First-principles data

## orthorhombic LaInO3(001)/tetragonal AlInAs2(100) [zincblende (110)]
r2SCAN+rVV10 results
work of separation: 1.99 J/m2
smallest cross-interface atomic separation: 1.77 Å
interfacial dipole energy: -1.48 eV